DFT results

Calculations on Sr on Zr's site next to Ta on Zr's site in monoclinic ZrO2 (space group P21/c) (charge -1, atom: Sr with 7 O at 2.29 to 2.47 Å, part of the defect) with r²SCAN yield a ground-state q_Bader(Sr) of 1.58 e.
Calculations on a complex of Sr on the Hf site and Sr on the Hf site in HfZrO₄ (space group Pc, No. 7) (polar orthorhombic phase, Hf and Zr in alternate (001) planes, charge -2, atom: Sr with 8 O at 2.34 to 3.07 Å, part of the defect) with r²SCAN yield a ground-state q_Bader(Sr) of 1.60 e.